Simulation summary

Task: estimate the DFT-PBEsol result for Zn migration by the interstitial mechanism in zinc-blende SiGe in F-43m (an ordered alloy, path: the lowest for long-range travel, charge +2) (remark: a rival form or path lies close; not checked against measurements).
Answer: pressure derivative of the migration barrier, dE_m/dP 3.5 Å³, biaxial strain sensitivity of the activation energy for migration, (001) plane, tension positive -22 meV/%, lowest (signed) strain coefficient of the migration energy among orientations, under uniaxial tension along [110] -17 meV/% and maximum strain derivative of the migration barrier over orientations, uniaxial stress along [110] (tensile strain positive) -4 meV/%

Task: estimate the DFT-r2SCAN result for the Σ3 (110) twist grain boundary in fcc Al (remark: not checked against measurements).
Answer: work of separation from the relaxed surface energies of the pristine crystal 1.61 J/m2 and work of separation of the perfect crystal along the grain boundary planes 2.22 J/m2